Simulation summary

HfO₂-ZrO₂-Al₂O₃ glass (molar ratio 47.4:37:15.6) by r2SCAN+rVV10 (remark: a learned potential made the glass) -> Born effective charge averaged over Al atoms 3.04 e, Born effective charge averaged over Hf atoms 4.94 e, Born effective charge averaged over O atoms -2.38 e, Born effective charge averaged over Zr atoms 5.00 e
Ta₂O₅-SiO₂ glass (molar ratio 57.5:42.5) by r2SCAN+rVV10 (remark: a learned potential made the glass) -> Born effective charge averaged over O atoms -2.24 e, Born effective charge averaged over Si atoms 3.88 e, Born effective charge averaged over Ta atoms 5.80 e
amorphous Hf51Al20Y15La14 oxide by r2SCAN+rVV10 (remark: a learned potential made the glass) -> Born effective charge averaged over Al atoms 2.88 e, Born effective charge averaged over Hf atoms 4.78 e, Born effective charge averaged over La atoms 4.21 e, Born effective charge averaged over O atoms -2.38 e, Born effective charge averaged over Y atoms 3.84 e
Al₂O₃-ZrO₂-HfO₂ glass (molar ratio 38.9:54.2:6.9) by r2SCAN+rVV10 (remark: a learned potential made the glass) -> Born effective charge averaged over Al atoms 2.91 e, Born effective charge averaged over Hf atoms 4.91 e, Born effective charge averaged over O atoms -2.19 e, Born effective charge averaged over Zr atoms 4.80 e
B₀.₃₈N₀.₃₈H₀.₂₄ glass (density 3.210 g/cm³) by r2SCAN+rVV10 (remark: a learned potential made the glass; the glass is under strong stress) -> Born effective charge averaged over B atoms 1.92 e, Born effective charge averaged over H atoms 0.16 e, Born effective charge averaged over N atoms -2.01 e
Ta₂O₅-TiO₂-La₂O₃-Nb₂O₅ glass (molar ratio 40.3:38.7:12.1:8.9) by r2SCAN+rVV10 (remark: a learned potential made the glass) -> Born effective charge averaged over La atoms 4.53 e, Born effective charge averaged over Nb atoms 6.17 e, Born effective charge averaged over O atoms -2.50 e, Born effective charge averaged over Ta atoms 6.15 e, Born effective charge averaged over Ti atoms 4.87 e
In₂O₃-SnO₂-ZnO glass (18.5 mol% SnO₂ and 13.4 mol% ZnO, balance In₂O₃) by r2SCAN+rVV10 (remark: a learned potential made the glass) -> Born effective charge averaged over In atoms 3.26 e, Born effective charge averaged over O atoms -2.15 e, Born effective charge averaged over Sn atoms 4.00 e, Born effective charge averaged over Zn atoms 2.19 e
Al₀.₅₅Hf₀.₄₅O₀.₇₆N₀.₆₅ glass by r2SCAN+rVV10 (remark: a learned potential made the glass) -> Born effective charge averaged over Al atoms 2.83 e, Born effective charge averaged over Hf atoms 4.52 e, Born effective charge averaged over N atoms -2.82 e, Born effective charge averaged over O atoms -2.36 e
Si₀.₃₆N₀.₃₄H₀.₃ glass (density 2.530 g/cm³) by r2SCAN+rVV10 (remark: a learned potential made the glass) -> Born effective charge averaged over H atoms -0.43 e, Born effective charge averaged over N atoms -2.53 e, Born effective charge averaged over Si atoms 2.74 e
TiO₂-La₂O₃-SiO₂-HfO₂ glass (molar ratio 49.4:12.4:22.5:15.7) by r2SCAN+rVV10 (remark: a learned potential made the glass) -> Born effective charge averaged over Hf atoms 5.09 e, Born effective charge averaged over La atoms 4.33 e, Born effective charge averaged over O atoms -2.32 e, Born effective charge averaged over Si atoms 3.61 e, Born effective charge averaged over Ti atoms 4.59 e
B₂O₃-SiO₂-TiO₂ glass (molar ratio 25.8:50.3:23.9) by r2SCAN+rVV10 (remark: a learned potential made the glass) -> Born effective charge averaged over B atoms 2.39 e, Born effective charge averaged over O atoms -1.73 e, Born effective charge averaged over Si atoms 3.48 e, Born effective charge averaged over Ti atoms 3.92 e
amorphous Al66Mg22Zr12 oxide by r2SCAN+rVV10 (remark: a learned potential made the glass) -> Born effective charge averaged over Al atoms 2.75 e, Born effective charge averaged over Mg atoms 2.05 e, Born effective charge averaged over O atoms -1.94 e, Born effective charge averaged over Zr atoms 4.49 e